Calculated properties

Q: What does HISS give for V_O–H complex with a single H in a-InGaZnO4 (quenched at 270 K/ps) (averaged over sites) (remark: a learned potential made the glass; not checked against measurements; leaves out sites that trap nothing, so probably too deep for the whole film; some of its traps are shallow in r2SCAN, and may ionise in a larger cell)?
A: The charge-state transition level (-1/+1) under the CBM is -0.31 eV and the +1/-1 defect level depth below the conduction band edge (positive = below EC), after any hop to a lower-energy site in each charge state is -0.43 eV.